According to RPBE, LaPt in Cmcm (remark: not checked against measurements) has a specific Sharvin conductance, (111) plane of 0.686 ×10¹⁵ S/m² and a ballistic conductance per area, mean over all planes of 0.633 ×10¹⁵ S/m².

According to r2SCAN, Rh7B3 in P63mc (r2SCAN structure) has a specific Sharvin conductance, (0001) plane of 0.470 ×10¹⁵ S/m², a specific Sharvin conductance, (10-10) plane of 0.523 ×10¹⁵ S/m², a specific Sharvin conductance, (11-20) plane of 0.522 ×10¹⁵ S/m² and a specific Sharvin conductance, (10-11) plane of 0.516 ×10¹⁵ S/m².